Computed values

| Formula | Space group | Method | Result |
|---|---|---|---|
| Se<sub>2</sub>Te | C2, no. 5 | EV93 | power reflection coefficient at 589 nm 62.33 %; RI at 589 nm 4.437; extinction coefficient k at 589 nm 4.190; RI at 193 nm 1.125; extinction coefficient k at 193 nm 1.239 |
| WPd2Au2 | Cm | PBEsol | power reflection coefficient at 589 nm 60.21 %; RI at 589 nm 5.001; extinction coefficient k at 589 nm 3.776; RI at 193 nm 1.350; extinction coefficient k at 193 nm 1.855 |
| Sc<sub>2</sub>Pd<sub>2</sub>Pt<sub>2</sub>Zn<sub>3</sub> | Cm, no. 8 | LDA | power reflection coefficient at 589 nm 56.15 %; RI at 589 nm 2.338; extinction coefficient k at 589 nm 3.191; RI at 193 nm 1.220; extinction coefficient k at 193 nm 2.171 |
| Mg<sub>2</sub>InCuAl<sub>3</sub>Ge<sub>2</sub> | Amm2, no. 38 | PBEsol | power reflection coefficient at 589 nm 72.92 %; RI at 589 nm 3.177; extinction coefficient k at 589 nm 5.429; RI at 193 nm 0.383; extinction coefficient k at 193 nm 2.171 |
| AlGaGe2S6 | P312 | HSE06+BSE | power reflection coefficient at 589 nm 25.36 %; RI at 589 nm 3.029 |
| Rh6CoNiAl8 | I4/mmm | r²SCAN | power reflection coefficient at 589 nm 45.77 %; extinction coefficient k at 589 nm 2.494; RI at 193 nm 2.449; extinction coefficient k at 193 nm 1.767 |
| Pb4Sn4Se2TeS5 | Pm | PBEsol | power reflection coefficient at 589 nm 58.78 %; RI at 589 nm 5.292; extinction coefficient k at 589 nm 3.429; RI at 193 nm 1.085; extinction coefficient k at 193 nm 1.599 |
| Au<sub>12</sub>InSi | R-3, no. 148 | PBEsol | power reflection coefficient at 589 nm 67.44 %; RI at 589 nm 1.457; extinction coefficient k at 589 nm 3.445; RI at 193 nm 1.718; extinction coefficient k at 193 nm 1.724 |